Computed values

Crystal & System & Functional & Shortest N-Al contact [Å] & Shortest N-Sc contact [Å] & Segregation-induced normal expansion of the grain boundary, relative to the undecorated boundary [Å] \\
\hline
Σ5 (310)[001] symmetric tilt CSL boundary of an L1_2 Al3Sc bicrystal with nitrogen in interstitial boundary sites & areal solute density 0.95 atoms/nm² & r2SCAN & 1.92 & 2.27 & 0.03 \\